DFT results

## SiH$_3$OCH(CH$_2$N(CH$_3$)$_2$)(CH$_3$)* → dmap* + SiH$_3$* on Ni(111), dmap: 1-dimethylamino-2-propoxide
harmonic transition-state theory on RPBE//rev-vdW-DF2 results
remark: the path may rise further; it probably has a faster way to split; only an estimate, as no saddle converged; further bonds break past the saddle; the reactant is unbound in this method, so this means little
log10 of the rate constant of the forward reaction in s⁻¹ at 200 °C: 10.8
log10 of the rate constant of the forward reaction in s⁻¹ at 300 °C: 11.0
log10 of the rate constant of the forward reaction in s⁻¹ at 400 °C: 11.2

## dication [Fe(C$_2$H$_4$N$_4$)(OH)(H$_2$O)$_4$]²⁺ in water, octahedral, sextet, ligand bound by 1 ring N, protonated at ring N; ligand, in any protonation state: 3-amino-1,2,4-triazole
B3LYP-D4/C-PCM with 12 explicit outer waters results
average distance between Fe and the coordinating ring N of the ligand: 2.086 angstrom
average iron–hydroxide bond distance: 1.900 angstrom
mean Fe–O(H2O) bond length: 2.103 angstrom
number of hydrogen bonds accepted from the solute by outer-shell water molecules: 8
number of solute–outer water hydrogen bonds with the solute as acceptor: 2

## Ca–Re pair (neutral atoms, isolated), lowest electronic state found, spin-unrestricted
scalar-relativistic r2SCAN results
number of unpaired electrons (n$_α$ − n$_β$) at r = 0.3 Å: 1
number of unpaired electrons (n$_α$ − n$_β$) at r = 0.35 Å: 1
number of unpaired electrons (n$_α$ − n$_β$) at r = 0.4 Å: 1
number of unpaired electrons (n$_α$ − n$_β$) at r = 0.45 Å: 1
number of unpaired electrons (n$_α$ − n$_β$) at r = 0.5 Å: 1
number of unpaired electrons (n$_α$ − n$_β$) at r = 0.6 Å: 1

## wurtzite Al$_{0.75}$Sc$_{0.25}$N doped with 8.33% La on the cation sites, stress-free, one quasi-random Al32Sc12La4N48 cell
r2SCAN+rVV10 results
remark: this method missed its lab check
thickness-extensional coupling factor squared, k_t²: 14.4 %

## reactant complex of the gas-phase oxidative addition Rh(acac)(CO) + CH3OH → RhH(CH3O)(acac)(CO), singlet; acac: acetylacetonate
ωB97M-V//ωB97X-D3(BJ) results
remark: not checked against measurements
relative enthalpy ΔH at 298 K (isolated reactants taken as zero): -109.3 kJ mol⁻¹

## the reaction Ta(NH)I2* → Ta(NH)I* + I* on N-terminated ε-TaN(10-11)
rev-vdW-DF2 results
remark: this method missed its lab check
reaction barrier measured from the adsorbed reactant: 0.23 eV

## m-HfO$_2$ (001) slab in vacuum (P21/c, 6 cation layers), 2×1 cell, bare, doped with 2 Gd for Hf and 1 O vacancy per 53 Å² cell, dopants in the second cation layer
LDA on r2SCAN+rVV10 geometries results
remark: the same calculation in r2SCAN+rVV10 missed its lab check; includes a move of the O vacancy to the surface; the doped film is only metastable with the dopants in the middle
dopant segregation energy ΔE$_{seg}$ from the slab centre (negative when favoured): -0.573 eV per Gd

## t-HfO$_2$:Sc (P42/nmc) with 6.25% Sc on the cation sublattice and 1.56% charge-compensating V_O on the O sublattice, clamped to the polar phase's (111) plane at -3% biaxial strain, in its own lowest orientation, one quasi-random Hf30Sc2O63 cell
r2SCAN+rVV10 results
remark: not checked against measurements; the tetragonal cell is distorted, and is tetragonal only on average
mean electronic dielectric constant: 4.59

## [WO(HO$_2$)(O$_2$)$_2$(H$_2$O)]⁻(aq), distorted pentagonal bipyramidal, singlet, ligand bound by 5 O, protonated at O; ligand, in any protonation state: peroxide
B3LYP-D4/C-PCM with no outer waters results
remark: a structure keeps a stray imaginary mode
O-H bond distance (most positive H): 0.971 angstrom
ZPVE: 146.3 kJ mol⁻¹
W coordination number: 7

## gas-phase dissociative ionization e⁻ + TaCl2(OEt) → TaCl2 + OEt⁺ (rearranged) + 2 e⁻
ωB97M-V//ωB97X-D3(BJ) results
remark: not checked against measurements; spin-contaminated; a ground state's spin is unsure
thermochemical reaction threshold ΔE(0 K): 11.43 eV

## Ru$_2$YP$_2$ [I4/mmm], r2SCAN structure
r2SCAN with spin–orbit coupling results
v$_F$ (Fermi-surface average): 6.03 ×10⁵ m/s

## reaction Ru(chd)(CO)3* → Ru(CO)3* + chd* on Ru(0001) precovered with 5.0 O per nm², 1.59 nm² cell, chd: 1,3-cyclohexadiene
RPBE//rev-vdW-DF2 results
remark: the path may rise further; only an estimate, as no saddle converged
reaction barrier measured from the adsorbed reactant: 2.31 eV

## the gas-phase dissociative electron attachment e⁻ + GaMe2(OiPr) → GaMe(OiPr) + CH3⁻
r2SCAN-D4//ωB97X-D3(BJ) results
remark: not checked against measurements
thermochemical reaction threshold ΔE(0 K): 3.05 eV

## a-InGaZnO (In:Ga:Zn = 2:1:2), O atom (bonded to 1 In and 3 Zn; 3.37 Å from the defect) at an O vacancy (charge +2; the missing O was bonded to 1 In and 2 Ga; nearest metals Ga at 2.6 Å, In at 2.7 Å, Ga at 2.8 Å, Zn at 3.3 Å and Ga at 3.3 Å)
LAK on r2SCAN geometries results
remark: such values missed their lab check; a learned potential made the glass
¹⁷O QCC (C_Q): -3.62 MHz

## gas-phase reaction GeMe3(CF3) → GeMe3 + CF3
a collision-limit estimate on CCSD(T)//PBE0-D3(BJ) results
remark: not checked against measurements
upper limit of log10 k∞ (k∞ in s⁻¹) at 200 °C: -19.1
upper limit of log10 k∞ (k∞ in s⁻¹) at 300 °C: -12.4
upper limit of log10 k∞ (k∞ in s⁻¹) at 400 °C: -7.7

## copper at the symmetric [001] tilt boundary Σ13 (510) of bcc molybdenum, interstitial, 1.32 solute atoms per nm²
r²SCAN results
min. Cu-Mo interatomic distance, d$_{min}$: 2.48 angstrom
q$_{Bader}$(Cu solute): -0.81 e
solute-induced expansion normal to the boundary (relative to the clean boundary): 0.12 angstrom

## amorphous indium gallium oxide with an atomic In:Ga ratio of 1:2, O atom (bonded to 3 Ga at 1.83 to 1.89 Å), defect-free, quenched sample 2
LAK on r2SCAN geometries results
remark: such values missed their lab check; a learned potential made the glass
¹⁷O QCC (C_Q): 5.10 MHz

## the reaction Al(CH3CH(CH2)CH3)2(Cp)* → Al(CH3CH(CH2)CH3)(Cp)* + CH3CH(CH2)CH3* on Al/Co-terminated CoAl(110)
optB88-vdW//rev-vdW-DF2 results
remark: the same calculation in rev-vdW-DF2 missed its lab check
reaction barrier measured from the adsorbed reactant: 0.41 eV
energy of the activated complex relative to the reactant in the gas phase: -2.39 eV

## a-InGaZnO (In:Ga:Zn = 2:1:1), O atom (bonded to 1 In, 1 Ga and 1 Zn; 2.75 Å from the defect) at an O vacancy holding two H (charge 0; as two H on metals; the missing O was bonded to 4 In; nearest metals In at 1.9 Å, In at 2.4 Å, In at 2.6 Å, In at 3.5 Å and In at 3.6 Å)
LAK on r2SCAN geometries results
remark: such values missed their lab check; a learned potential made the glass; includes a lasting rearrangement of the glass
¹⁷O QCC (C_Q): 2.26 MHz

## wurtzite CdSe, Si interstitial ($\mathrm{Si_{i}}$), with the pure elements as reservoirs
HSE06 results
remark: a lower state may be missing; not checked against measurements
defect formation energy E^f for a mid-gap Fermi level: 2.15 eV
most stable charge state with the Fermi level at midgap: 2 e
formation energy at the VBM for charge state +2: 0.57 eV

## Al$_3$Ni$_2$ [P$\bar{3}$m1], antisite disorder, long-range order parameter 0.90, where 1 is ordered and 0 random, atoms at rest, averaged over directions
PBEsol + Kubo-Greenwood results
remark: not checked against measurements
ρ$_0$: 39.5 uOhm cm

## gas-phase abstraction from MoF$_6$ by CH$_3$ to form MoF$_5$ and CH$_3$F
ωB97M-V//ωB97X-D3(BJ) results
κ$_{Eckart}$ (highest TS, 100 °C): 1.3
κ$_{Eckart}$ (highest TS, 200 °C): 1.2
κ$_{Eckart}$ (highest TS, 300 °C): 1.1
κ$_{Eckart}$ (highest TS, 400 °C): 1.1

## Si–N bond cleavage by HF$_2$⁻ at Si(OH)$_2$-NH in the Si(OH)$_2$NH(SiH$_2$NH)$_3$ ring (silicon nitride cluster model) in aqueous solution, 3 further explicit waters, etchant at 1 mol/L, associative path
ωB97M-V/SMD//B3LYP-D4 results
remark: this method missed its lab check; ωB97M-V's Si-N barriers are far below those from measured etch rates
gas-phase ΔE$_{el}$ part of the activation Gibbs energy at 25 °C: -105.9 kJ mol⁻¹
implicit solvation contribution to the free energy barrier at 25 °C: 84.2 kJ mol⁻¹
ΔZPE‡ at 25 °C: 13.1 kJ mol⁻¹
thermal enthalpy correction to ΔG‡ (excluding ZPE) at 25 °C: -6.0 kJ mol⁻¹
−TΔS contribution to ΔG‡ at 25 °C: 68.9 kJ mol⁻¹

## MoCl$_4$(ads) on β-Mo$_2$N(001) (Mo/N-term.)
optB88-vdW//rev-vdW-DF2 results
remark: the same calculation in rev-vdW-DF2 missed its lab check on binding energies
Gibbs adsorption energy within the harmonic approximation at 200 °C and 10 Pa: -4.50 eV
Gibbs adsorption energy within the harmonic approximation at 300 °C and 10 Pa: -4.20 eV
Gibbs adsorption energy within the harmonic approximation at 400 °C and 10 Pa: -3.90 eV